With GGA-PBE, we obtain for the (10-10) surface plane of hexagonal Hg2SSe (#186) (7.5 Å slab) an average distance from each atom to its closest neighbor of 2.544 Å, a film thickness measured between the outermost atomic centers of 6.682 Å and a shortest nearest-neighbor distance of 2.431 Å.
With GGA-PBEsol, we obtain for the (010) surface plane of marcasite-type iron diphosphide (11.2 Å slab) (remark: doubtful) an average distance from each atom to its closest neighbor of 2.196 Å, a film thickness measured between the outermost atomic centers of 9.999 Å and a shortest nearest-neighbor distance of 2.116 Å.
Calculations on a (110) thin film of boron phosphide (BP) (ca. 10 Å thick, outermost phosphorus exchanged for antimony) with GGA-PBEsol yield an average distance from each atom to its closest neighbor of 1.957 Å, a separation of the outermost nuclei along the surface normal of 9.167 Å and a minimum distance d_min from a substitution site to any atom in the rest of the slab of 2.173 Å.
With GGA-PBE, we obtain for the (100) surface of Pt3In5Ga (I-4m2) (6.8 Å film) an average distance from each atom to its closest neighbor of 2.711 Å, a film thickness measured between the outermost atomic centers of 4.972 Å and a shortest nearest-neighbor distance of 2.567 Å.
With GGA-PBEsol, we obtain for the (110) surface plane of tetragonal Mg3ZnO4 (#123) (6.3 Å slab) an average distance from each atom to its closest neighbor of 2.097 Å, a film thickness measured between the outermost atomic centers of 4.367 Å and a shortest nearest-neighbor distance of 2.077 Å.
With GGA-PBEsol, we obtain for the (110) surface plane of thortveitite-type magnesium pyroarsenate (15.3 Å slab) an average distance from each atom to its closest neighbor of 1.752 Å, a film thickness measured between the outermost atomic centers of 14.61 Å and a shortest nearest-neighbor distance of 1.674 Å.
With GGA-PBEsol, we obtain for the (11-20) surface plane of 15R-zinc sulfide (3.8 Å slab) an average distance from each atom to its closest neighbor of 2.236 Å, a film thickness measured between the outermost atomic centers of 2.237 Å and a shortest nearest-neighbor distance of 2.235 Å.
Calculations on the (110) surface plane of beta-brass (CuZn) (10.3 Å slab) with GGA-PBEsol yield an average distance from each atom to its closest neighbor of 2.499 Å, a film thickness measured between the outermost atomic centers of 8.422 Å and a shortest nearest-neighbor distance of 2.478 Å.
With GGA-PBE, we obtain for the (110) surface of ZnTe (F-43m) (6.6 Å film) an average distance from each atom to its closest neighbor of 2.627 Å, a film thickness measured between the outermost atomic centers of 4.698 Å and a shortest nearest-neighbor distance of 2.612 Å.
With PBE+D3(BJ), we obtain for an isolated sheet of trigonal Ga2TeSe (#156) (4-layer stack) an average distance from each atom to its closest neighbor of 2.517 Å, a separation of the outermost nuclei along the surface normal of 29.00 Å and a mean spacing of neighbouring layers of 7.992 Å.
With DFT-LDA, we obtain for a (100) film of Mn2Fe3 (about 10 Å thick ({211} on the underlying cubic axes), with Co for the outermost Mn) (remark: doubtful: the cells may be in different spin or electronic states, so their differences needn't come from the stated change) an average distance from each atom to its closest neighbor of 2.343 Å, a separation of the outermost nuclei along the surface normal of 9.483 Å and a minimum distance d_min from a substitution site to any atom in the rest of the slab of 2.311 Å.
With GGA-PBEsol, we obtain for the (101) surface of tetragonal TlInSe2 (I4/mcm) (5.2 Å film) an average distance from each atom to its closest neighbor of 2.755 Å, a film thickness measured between the outermost atomic centers of 4.183 Å and a shortest nearest-neighbor distance of 2.601 Å.
With GGA-PBE, we obtain for the (010) surface plane of orthorhombic HfZrNbN3 (#44) (6.8 Å slab) an average distance from each atom to its closest neighbor of 2.181 Å, a film thickness measured between the outermost atomic centers of 4.760 Å and a shortest nearest-neighbor distance of 2.033 Å.
Calculations on the (0001) surface plane of beta-molybdenum disilicide (13.1 Å slab) with GGA-PBEsol yield an average distance from each atom to its closest neighbor of 2.499 Å, a film thickness measured between the outermost atomic centers of 11.01 Å and a shortest nearest-neighbor distance of 2.437 Å.
With GGA-PBE, we obtain for the (11-20) surface of Li2TaSbO6 (R-3) (5.2 Å film) an average distance from each atom to its closest neighbor of 1.923 Å, a film thickness measured between the outermost atomic centers of 4.822 Å and a shortest nearest-neighbor distance of 1.803 Å.
Calculations on the (010) surface of Sr2PdZnSi6 (Cm) (6.6 Å film) with GGA-PBE yield an average distance from each atom to its closest neighbor of 2.620 Å, a film thickness measured between the outermost atomic centers of 4.465 Å and a shortest nearest-neighbor distance of 2.389 Å.
With rev-vdW-DF2, we obtain for an isolated sheet of 2H-molybdenum ditelluride (3-layer stack) an average distance from each atom to its closest neighbor of 2.737 Å, a separation of the outermost nuclei along the surface normal of 17.76 Å and a mean spacing of neighbouring layers of 7.062 Å.
With GGA-PBEsol, we obtain for the (100) surface of InAlO3 (C2/m) (6.3 Å film) an average distance from each atom to its closest neighbor of 1.860 Å, a film thickness measured between the outermost atomic centers of 4.176 Å and a shortest nearest-neighbor distance of 1.786 Å.
Calculations on the (11-20) surface plane of hexagonal HfZr (#187) (8.0 Å slab) with GGA-PBE yield an average distance from each atom to its closest neighbor of 3.034 Å, a film thickness measured between the outermost atomic centers of 6.168 Å and a shortest nearest-neighbor distance of 3.009 Å.
With GGA-PBE, we obtain for an isolated sheet of Bi2Sb2Se3S3 an average distance from each atom to its closest neighbor of 2.787 Å, a separation of the outermost nuclei along the surface normal of 7.082 Å, a lattice parameter along the a axis of 4.049 Å, a cell length b of 7.025 Å, an avg. distance from S to its 3 NNs of 2.803 Å and an avg. distance from Se to its 3 NNs of 2.898 Å.
With GGA-PBEsol, we obtain for the (11-20) surface plane of trigonal CaZn2AsSb (#156) (6.4 Å slab) an average distance from each atom to its closest neighbor of 2.607 Å, a film thickness measured between the outermost atomic centers of 4.940 Å and a shortest nearest-neighbor distance of 2.458 Å.
With PBE+D3(BJ), we obtain for an isolated sheet of monoclinic WMoAs2I2 (#6) (2-layer stack) an average distance from each atom to its closest neighbor of 2.642 Å, a separation of the outermost nuclei along the surface normal of 23.25 Å and a mean spacing of neighbouring layers of 12.88 Å.
Calculations on the (110) surface of B2 IrAl (Pm-3m) (12.7 Å film) with GGA-PBEsol yield an average distance from each atom to its closest neighbor of 2.538 Å, a film thickness measured between the outermost atomic centers of 10.83 Å and a shortest nearest-neighbor distance of 2.482 Å.
With GGA-PBEsol, we obtain for the (110) surface of RuIr (P4/mmm) (5.7 Å film) an average distance from each atom to its closest neighbor of 2.622 Å, a film thickness measured between the outermost atomic centers of 3.653 Å and a shortest nearest-neighbor distance of 2.616 Å.
Calculations on the (010) surface plane of orthorhombic TaMo (#65) (13.8 Å slab) with GGA-PBEsol yield an average distance from each atom to its closest neighbor of 2.718 Å, a film thickness measured between the outermost atomic centers of 11.53 Å and a shortest nearest-neighbor distance of 2.684 Å.
Calculations on the (10-10) surface plane of rhombohedral CdAl (#166) (3.4 Å slab) with GGA-PBEsol yield an average distance from each atom to its closest neighbor of 2.719 Å, a film thickness measured between the outermost atomic centers of 3.778 Å and a shortest nearest-neighbor distance of 2.633 Å.
With r²SCAN, we obtain for the (010) surface plane of orthorhombic MgZn2Se3 (#44) (6.1 Å slab) an average distance from each atom to its closest neighbor of 2.420 Å, a film thickness measured between the outermost atomic centers of 4.434 Å and a shortest nearest-neighbor distance of 2.385 Å.
With GGA-PBE, we obtain for the (100) surface of CrB-type YSi (Cmcm) (4.3 Å film) an average distance from each atom to its closest neighbor of 2.658 Å, a film thickness measured between the outermost atomic centers of 2.262 Å and a shortest nearest-neighbor distance of 2.438 Å.
With GGA-PBEsol, we obtain for the (100) surface plane of orthorhombic GeSc2SeTe3 (#44) (8.6 Å slab) an average distance from each atom to its closest neighbor of 2.685 Å, a film thickness measured between the outermost atomic centers of 6.456 Å and a shortest nearest-neighbor distance of 2.507 Å.
With GGA-PBE, we obtain for the (11-20) surface plane of rhombohedral GaIn3As4 (#160) (4.3 Å slab) an average distance from each atom to its closest neighbor of 2.554 Å, a film thickness measured between the outermost atomic centers of 2.817 Å and a shortest nearest-neighbor distance of 2.431 Å.
Calculations on the (110) surface plane of orthorhombic IrCo3 (#36) (8.7 Å slab) with GGA-PBE yield an average distance from each atom to its closest neighbor of 2.467 Å, a film thickness measured between the outermost atomic centers of 7.492 Å and a shortest nearest-neighbor distance of 2.409 Å.
Calculations on the (111) surface of fluorite-type PtSn2 (Fm-3m) (15.1 Å film) with GGA-PBE yield an average distance from each atom to its closest neighbor of 2.801 Å, a film thickness measured between the outermost atomic centers of 13.23 Å and a shortest nearest-neighbor distance of 2.743 Å.